Crystal & Space group & Theory & Result \\
\hline
IrBaSbO$_6$ & P312 & r2SCAN & field gradient Vzz (Ir) -35.1 ×10²¹ V/m²; field gradient's asymmetry (Ir) 0.00 \\
Al$_3$AuNb$_2$ & P6$_3$/mmc & r2SCAN & field gradient Vzz (Au) 4.21 ×10²¹ V/m²; field gradient's asymmetry (Au) 0.00 \\